Simulation summary

| compound | symmetry | case | theory | volume per atom [Å³/atom] |
|---|---|---|---|---|
| In7AlSb8 | Amm2 | -2% uniaxial strain along [010] | r2SCAN0 | 33.3 |